RPBE predicts that spinel Co3S4 has an electronic density of states near the Fermi level (within about 0.4 eV) of 0.669 states/eV per atom.

PBE+D3(BJ) gives S4VW (P-6m2, #187) an electronic density of states near the Fermi level (within about 0.4 eV) of 0.284 states/eV per atom, a spin polarization near the Fermi level of -20.60 % and a highest spin magnetic moment among all atomic sites of 0.696 μ_B.

DFT (LDA) gives a strontium-for-calcium substitution (Sr(Ca)) in CaPt4Sc (F-43m, #216) (1 in 4) an electronic density of states near the Fermi level (within about 0.4 eV) of 0.661 states/eV per atom.

DFT (PBEsol) gives ordered Hf0.5Zr0.5AlN2 (P2/m, #10) an electronic density of states near the Fermi level (within about 0.4 eV) of 0.230 states/eV per atom.

DFT (PBE) gives SnGe (R-3m) (remark: doubtful) an electronic density of states near the Fermi level (within about 0.4 eV) of 0.060 states/eV per atom.

DFT (PBE) gives a neutral silicon-on-carbon antisite defect (Si(C)) in CSi3Ti5 (P63/mcm, #193) (36-atom cell) an electronic density of states near the Fermi level (within about 0.4 eV) of 0.562 states/eV per atom.

optB88-vdW gives rutile IrO2 an electronic density of states near the Fermi level (within about 0.4 eV) of 0.473 states/eV per atom.

rVV10 predicts that an iodine-for-tellurium substitution (I(Te)) in ordered Hf0.5Zr0.5SeTe (P2/m, #10) (1 in 8) has an electronic density of states near the Fermi level (within about 0.4 eV) of 0.312 states/eV per atom.

r2SCAN+D3(BJ)-ATM gives AlCV2 MAX phase (P63/mmc, #194) an electronic density of states near the Fermi level (within about 0.4 eV) of 0.524 states/eV per atom.

rVV10 gives a neutral S vacancy (site 2 of 4) in 6R-TaS2 (R3m) (24-atom cell) an electronic density of states near the Fermi level (within about 0.4 eV) of 0.436 states/eV per atom.

DFT (r2SCAN) predicts that Sn substituting for Si (site 2 of 2) in TaTi3Si4 (Pmmm) (12.5% Sn) has an electronic density of states near the Fermi level (within about 0.4 eV) of 0.542 states/eV per atom.

DFT (r2SCAN) predicts that ordered Sn0.5Ge0.125Si0.375 (R3m, #160) (under +1% of biaxial strain in the (0001) plane) has an electronic density of states near the Fermi level (within about 0.4 eV) of 0.155 states/eV per atom.